With rVV10, we obtain for WMo3Se5Te3 [P3m1] a V/N of 23.2 Å³/atom.

With DFT-PBEsol, we obtain for ZrAlC2 [P4/mmm] a density of states within about 0.2 eV of the Fermi energy of 0.602 states/eV per atom, an average Fermi velocity of 4.427 10⁵ m/s, a shear modulus (VRH average) of 107.6 GPa, a VRH-averaged elastic modulus E of 273.4 GPa, an elastic stiffness constant C11 of 363.7 GPa and an elastic stiffness constant C12 of 134.1 GPa.

With PET-OMat-S (machine-learned potential), we obtain for Ga3Al2InN6 [P31m] an elastic stiffness constant C44 of 91.03 GPa, a Poisson's ratio (Voigt–Reuss–Hill average) of 0.242, a theoretical Vickers hardness (Hv, empirical model) of 15.62 GPa, a polycrystalline longitudinal elastic wave velocity vl of 7.541 km s⁻¹, an aggregate shear-wave velocity VS of 4.400 km s⁻¹ and an elastic Debye temperature θD of 635.3 K.

With DFT (LDA), we obtain for GeSiO4 [Cmmm] (-1% biaxial strain in the (001) plane) a V/N of 8.4 Å³/atom.